{"formula": "clean diamond(001)-2×1", "case": "neutral Si atom on C's site, 1.01 nm² cell", "xc": "r2SCAN+rVV10", "remark": "a structure isn't fully relaxed; its electronic state is in doubt", "average Si–host bond length, fourth atomic layer, beneath a dimer row [Å]": 1.71}